Calculated properties

Within PET-OMAD-S (machine-learned potential), ordered AgGa0.5Al0.5O2 in Pmma, #51 is found to have a softest optical mode frequency at q = 0 (negative if unstable) of 40.90 cm⁻¹, a lattice thermal conductivity (κxx + κyy + κzz)/3 at 300 K of 19.94 W/mK and an isotopically pure lattice thermal conductivity κ_pure at 300 K, averaged over x, y and z of 20.20 W/mK.